amorphous InGaZnO4, O atom (bonded to 1 Ga and 2 Zn; 3.04 Å from the defect) at an O vacancy (charge +2; the missing O was bonded to 1 In and 3 Zn; nearest metals Zn at 2.2 Å, In at 2.2 Å, Zn at 2.4 Å, Zn at 2.5 Å and Zn at 3.3 Å) by r2SCAN (remark: such values missed their lab check; a learned potential made the glass) -> C_Q(¹⁷O) 4.79 MHz, electric field gradient asymmetry parameter 0.89